Simulation summary

At the r²SCAN+SOC level, monoclinic Cu4AlGaS6 (No. 8) (remark: doubtful: it includes the strain energy of another functional's geometry) shows an energy relative to the composition-weighted average of Cu2AlS3 and Cu2GaS3 in their Imm2 forms of 0.547 meV per atom.